Simulation summary

formula  symmetry  case  theory  remark  result
LaAlO$_{3}$ in non-crystalline form  -  one Kr atom, lowest-energy interstitial site of one cell, centre 1.92 Å from the nearest pristine host atom, shortest contact with the host Kr···O 2.87 Å, static configuration  r²SCAN+rVV10  a learned potential made the glass; bonds of the glass change  highest harmonic normal-mode frequency of the gas species with the glass network fixed 120 cm⁻¹; 2nd highest harmonic frequency from the guest-only partial Hessian 110 cm⁻¹; 3rd highest harmonic vibrational wavenumber of the guest in the rigid glass 70 cm⁻¹
monoclinic ZrO$_{2}$  P2$_{1}$/c, monoclinic  complex formed by zirconium-site niobium and oxygen-site nitrogen, charge 0, on the O site with 4 Zr at 2.15 to 2.27 Å, atom: O with 1 Nb at 1.97 Å and 2 Zr at 2.14 to 2.21 Å, 2.0 Å from the defect  r2SCAN  -  ground-state Bader charge of O -1.25 e; defect-induced change in the Bader charge on oxygen 0.05 e